Task: estimate the BEEF-vdW result for a boron interstitial in AgCa3Pd12 [Im-3m].
Answer: B–host binding energy for a single guest atom 1.84 eV, relaxation volume of one B interstitial 6.5 Å^3 and net cell magnetic moment change ΔM for one added B atom 0.00 μ_B